Zr₃Pb (space group P6₃/mmc) | DFT (PBEsol) | volume: 22.0 Å³/atom
Ru₃AsP (space group P3m1), SL with (m, n) = (1, 1) | DFT (r2SCAN) | volume: 14.5 Å³/atom